gas-phase dissociative electron attachment e⁻ + FeCp(CO) → FeCp⁻ + CO
functional: ωB97M-V//ωB97X-D3(BJ)
remark: not checked against measurements
thermochemical threshold energy at 0 K: 0.82 eV

the gas-phase dissociative ionization e⁻ + RhCp(CO)(SMe2) → Rh(CO)(SMe2)⁺ + Cp + 2 e⁻
functional: B2GP-PLYP-D3(BJ)//ωB97X-D3(BJ)
remark: not checked against measurements; a ground state's spin is unsure
thermochemical threshold energy at 0 K: 10.52 eV

EI fragmentation WBr + e⁻ → Br⁺ + W + 2e⁻ in the gas phase
functional: CCSD(T)//ωB97X-D3(BJ)
remark: not checked against measurements; includes a large, rough spin-orbit shift; a ground state's spin is unsure
thermochemical threshold energy at 0 K: 15.20 eV

the gas-phase dissociative electron attachment e⁻ + BCl2(NEt2) → BCl2⁻ + NEt2
functional: PBE0-D3(BJ)//ωB97X-D3(BJ)
remark: not checked against measurements
thermochemical threshold energy at 0 K: 4.00 eV

gas-phase dissociative electron attachment e⁻ + MoO2Cl(OMe) → MoOCl(OMe) + O⁻
functional: PBE0-D3(BJ)//ωB97X-D3(BJ)
remark: not checked against measurements
thermochemical threshold energy at 0 K: 4.75 eV

gas-phase DI channel e⁻ + CF3CH=CHF → 2e⁻ + CF3CHCF + H⁺, parent molecule: (E)-1,3,3,3-tetrafluoropropene
functional: PBE0-D3(BJ)//ωB97X-D3(BJ)
thermochemical threshold energy at 0 K: 18.32 eV

gas-phase ion-pair formation e⁻ + PH2Ph → PH2⁻ + Ph⁺ + e⁻
functional: PBE0-D3(BJ)//ωB97X-D3(BJ)
remark: not checked against measurements
thermochemical threshold energy at 0 K: 10.51 eV

gas-phase ion-pair formation e⁻ + ZnCl(dmae) → ZnCl⁻ + dmae⁺ (rearranged) + e⁻, dmae: 2-dimethylaminoethoxo
functional: B2GP-PLYP-D3(BJ)//ωB97X-D3(BJ)
remark: not checked against measurements
thermochemical threshold energy at 0 K: 7.00 eV

gas-phase dissociative ionization e⁻ + AsH2(NEtMe) → AsH(NEtMe) + H⁺ + 2 e⁻
functional: PBE0-D3(BJ)//ωB97X-D3(BJ)
remark: not checked against measurements
thermochemical threshold energy at 0 K: 16.35 eV

gas-phase dissociative electron attachment e⁻ + TaCl4(acac) → TaCl3(acac)⁻ + Cl, acac: acetylacetonato
functional: r2SCAN-D4//ωB97X-D3(BJ)
remark: not checked against measurements
thermochemical threshold energy at 0 K: 2.16 eV

the gas-phase dissociative ionization e⁻ + H2O → OH + H⁺ + 2 e⁻
functional: ωB97M-V//ωB97X-D3(BJ)
remark: not checked against measurements
thermochemical threshold energy at 0 K: 18.44 eV

gas-phase dissociative electron attachment e⁻ + SnH2(NMe2)2 → SnH2(NMe2) + NMe2⁻
functional: ωB97M-V//ωB97X-D3(BJ)
remark: not checked against measurements
thermochemical threshold energy at 0 K: 1.99 eV

the gas-phase ion-pair formation e⁻ + Ru(CO)3(NCMe) → Ru(CO)2(NCMe)⁻ + CO⁺ + e⁻, NCMe: acetonitrile
functional: r2SCAN-D4//ωB97X-D3(BJ)
remark: not checked against measurements
thermochemical threshold energy at 0 K: 14.61 eV

gas-phase ion-pair formation e⁻ + GeMe3(OPh) → GeMe2(OPh)⁺ + CH3⁻ + e⁻
functional: r2SCAN-D4//ωB97X-D3(BJ)
remark: not checked against measurements
thermochemical threshold energy at 0 K: 9.72 eV

gas-phase dissociative electron attachment e⁻ + InMe(NiPr2) → In(NiPr2) + CH3⁻
functional: r2SCAN-D4//ωB97X-D3(BJ)
remark: not checked against measurements
thermochemical threshold energy at 0 K: 0.80 eV

dissociative electron capture by gaseous CH2FCN to give CHFCN⁻ and atomic hydrogen, parent molecule: fluoroacetonitrile
functional: B2GP-PLYP-D3(BJ)//ωB97X-D3(BJ)
remark: not checked against measurements
thermochemical threshold energy at 0 K: 2.33 eV

gas-phase dissociative ionization e⁻ + Nb(NtBu)Cl2 → NbCl2⁺ + NtBu + 2 e⁻
functional: ωB97M-V//ωB97X-D3(BJ)
remark: not checked against measurements
thermochemical threshold energy at 0 K: 13.28 eV

gas-phase dissociative ionization e⁻ + PCl2(OtBu) → PCl(OtBu)⁺ + Cl + 2 e⁻
functional: PBE0-D3(BJ)//ωB97X-D3(BJ)
remark: not checked against measurements
thermochemical threshold energy at 0 K: 10.61 eV

gas-phase ion-pair formation e⁻ + AsHPh → AsPh⁺ + H⁻ + e⁻
functional: PBE0-D3(BJ)//ωB97X-D3(BJ)
remark: not checked against measurements
thermochemical threshold energy at 0 K: 9.96 eV

dissociative electron capture by gaseous PH(SiH3) to give P(SiH3)⁻ and atomic hydrogen
functional: r2SCAN-D4//ωB97X-D3(BJ)
remark: not checked against measurements
thermochemical threshold energy at 0 K: 1.57 eV

gas-phase ion-pair dissociation e⁻ + SbHCl2 → SbHCl⁺ + Cl⁻ + e⁻
functional: ωB97M-V//ωB97X-D3(BJ)
remark: not checked against measurements
thermochemical threshold energy at 0 K: 8.16 eV

e + CrO2I2 → O + CrOI2+ + 2e (dissociative ionization, gas phase)
functional: B2GP-PLYP-D3(BJ)//ωB97X-D3(BJ)
remark: not checked against measurements; the double hybrid and the other functionals disagree; a ground state's spin is unsure
thermochemical threshold energy at 0 K: 15.92 eV

gas-phase dissociative ionization e⁻ + NMe2Pr → CH3NCH2CH2CH3 + CH3⁺ + 2 e⁻, parent molecule: N,N-dimethylpropylamine
functional: PBE0-D3(BJ)//ωB97X-D3(BJ)
thermochemical threshold energy at 0 K: 13.11 eV

dissociative electron capture by gaseous ZrI4 to give ZrI3⁻ and atomic iodine
functional: r2SCAN-D4//ωB97X-D3(BJ)
remark: not checked against measurements; a ground state's spin is unsure
thermochemical threshold energy at 0 K: 1.62 eV

gas-phase dissociative electron attachment e⁻ + InCl2(StBu) → InCl2 + StBu⁻
functional: B2GP-PLYP-D3(BJ)//ωB97X-D3(BJ)
remark: not checked against measurements
thermochemical threshold energy at 0 K: 0.96 eV

dissociative ionization of gaseous La(NH2)2 by electron impact to give La(NH2) + NH2⁺ + 2 e⁻
functional: PBE0-D3(BJ)//ωB97X-D3(BJ)
remark: not checked against measurements
thermochemical threshold energy at 0 K: 14.92 eV

I⁺ fragment ion production via e⁻ + GeCl2I → GeCl2 + I⁺ + 2e⁻ in the gas phase
functional: ωB97M-V//ωB97X-D3(BJ)
remark: not checked against measurements
thermochemical threshold energy at 0 K: 10.97 eV

NH2⁻ formation from gaseous InH(NH2) by electron-induced ion-pair dissociation, leaving InH⁺
functional: B2GP-PLYP-D3(BJ)//ωB97X-D3(BJ)
remark: not checked against measurements
thermochemical threshold energy at 0 K: 8.91 eV

gas-phase ion-pair formation e⁻ + SiMe(NMe2)2 → Si(NMe2)2⁺ + CH3⁻ + e⁻
functional: r2SCAN-D4//ωB97X-D3(BJ)
remark: not checked against measurements
thermochemical threshold energy at 0 K: 9.16 eV

gas-phase negative ion formation via e⁻ + ZnCl(OSiH3) → Zn(OSiH3) + Cl⁻
functional: r2SCAN-D4//ωB97X-D3(BJ)
remark: not checked against measurements
thermochemical threshold energy at 0 K: 0.85 eV

I⁺ fragment ion production via e⁻ + CHCl2I → CHCl2 + I⁺ + 2e⁻ in the gas phase
functional: CCSD(T)//ωB97X-D3(BJ)
thermochemical threshold energy at 0 K: 12.11 eV

gas-phase ion-pair formation e⁻ + SeH(NMe2) → Se(NMe2)⁺ + H⁻ + e⁻
functional: r2SCAN-D4//ωB97X-D3(BJ)
remark: not checked against measurements
thermochemical threshold energy at 0 K: 9.71 eV